{"compound": "a-InGaZnO4 model prepared by cooling at 270 K/ps", "system": "Ga atom (bonded to 4 O; 3.75 Å from the defect) at an O vacancy (charge +2; the missing O was bonded to 1 Ga and 2 Zn; nearest metals Ga at 2.0 Å, Ga at 3.0 Å, Zn at 3.0 Å, Zn at 3.0 Å and Ga at 3.1 Å)", "method": "HSE06 on r2SCAN geometries", "remark": "such values missed their lab check; a learned potential made the glass; includes a lasting rearrangement of the glass; the sign means little, as η is near 1", "quadrupole interaction constant C_Q of the ⁷¹Ga nucleus [MHz]": 14.2}